First-principles data

When monoclinic TlOH (space group P2_1, monoclinic) is calculated with r²SCAN+rVV10, the hole mass (along b) is 0.41 m_e, the hole mass (at 5° from a) is 0.65 m_e and the hole mass (at 5° from the normal to the ab plane) is 0.77 m_e. When triclinic C5H8N6OS2 (space group P-1, triclinic) is calculated with r²SCAN+rVV10, the hole mass (at 27° from [11−1]) is 9.7 m_e, the hole mass (at 8° from [111]) is 16 m_e and the hole mass (at 24° from a) is 47 m_e.